{"formula": "Rh7Au2", "sg": "P-31m", "xc": "r²SCAN", "D(E) averaged from about 0.2 eV below to about 0.2 eV above EF [states/eV per atom]": 1.677}
{"formula": "Ca4Zn2Al", "sg": "R-3m", "xc": "LDA (VWN)", "D(E) averaged from about 0.2 eV below to about 0.2 eV above EF [states/eV per atom]": 0.753}
{"formula": "CaPdCuGa2", "sg": "I-4m2", "case": "at 10 GPa", "xc": "DFT-LDA", "D(E) averaged from about 0.2 eV below to about 0.2 eV above EF [states/eV per atom]": 0.490}
{"formula": "Zr4AsSe5", "sg": "C2/m", "case": "(001) plane strained biaxially by +1.2%", "xc": "r²SCAN", "D(E) averaged from about 0.2 eV below to about 0.2 eV above EF [states/eV per atom]": 0.399, "strain energy Es [meV atom⁻¹]": 3.202, "mean in-plane stress σ∥ (positive = tensile) [GPa]": 1.755}
{"formula": "TiCoPtAl", "sg": "Pmma", "case": "[010] axis strained uniaxially by -0.75%", "xc": "GGA-PBEsol", "D(E) averaged from about 0.2 eV below to about 0.2 eV above EF [states/eV per atom]": 0.626, "strain energy Es [meV atom⁻¹]": 0.208, "uniaxial stress (tension positive) [GPa]": -0.878}
{"formula": "Ti2V2C3", "sg": "R-3m", "xc": "HSE", "D(E) averaged from about 0.2 eV below to about 0.2 eV above EF [states/eV per atom]": 0.561}
{"formula": "Ti3VWN5", "sg": "R3m", "xc": "AM05", "D(E) averaged from about 0.2 eV below to about 0.2 eV above EF [states/eV per atom]": 0.496}
{"formula": "TaW6", "sg": "C2/m", "xc": "DFT-LDA", "D(E) averaged from about 0.2 eV below to about 0.2 eV above EF [states/eV per atom]": 0.380}
{"formula": "AlCo3", "sg": "Pm-3m", "xc": "HSE", "D(E) averaged from about 0.2 eV below to about 0.2 eV above EF [states/eV per atom]": 0.254, "spin polarization near the Fermi level [%]": 5.31, "largest single-site spin moment (m_max) [Bohr magnetons]": 1.593}
{"formula": "NaReF6", "sg": "R-3m", "xc": "GGA-PBEsol", "remark": "doubtful: the average over energy may be far from the value at the Fermi level itself, and can even change the other way", "D(E) averaged from about 0.2 eV below to about 0.2 eV above EF [states/eV per atom]": 0.908}
{"formula": "Lu2CuO4", "sg": "I4/mmm", "xc": "N12", "D(E) averaged from about 0.2 eV below to about 0.2 eV above EF [states/eV per atom]": 0.098}
{"formula": "RuTi2O6", "sg": "P312", "case": "(0001) plane strained biaxially by +0.75%", "xc": "mBEEF", "D(E) averaged from about 0.2 eV below to about 0.2 eV above EF [states/eV per atom]": 0.307, "spin polarization near the Fermi level [%]": -99.47, "largest single-site spin moment (m_max) [Bohr magnetons]": 1.370}